Calculated properties

2D heterojunction of monolayer GaSe and polar α-In$_2$Se$_3$-structured monolayer In$_2$Te$_3$, commensurate 2×2/√3×√3 heterobilayer, twist angle 30°, strain applied to the polar layer, whose dipole points at GaSe on its 4-fold coordinated face by optB86b-vdW (remark: not checked against measurements) => electrostatic potential offset of the upper vacuum from the lower vacuum 0.843 V
monolayer HfSe2 on a polar monolayer of α-In2Se3-type Ga2Se3, 1×1 on 1×1 cells, the polar layer strained to fit, the polar layer's dipole away from HfSe2, which lies on its sixfold side by r2SCAN+rVV10 (remark: not checked against measurements) => electrostatic potential offset of the upper vacuum from the lower vacuum -1.283 V